Simulation summary

Within HSE06, SnAlCaN3 [Pmn21] is found to have a theoretical minimum direct band gap of 2.85 eV and a crystal density of 4.49 g/cm^3.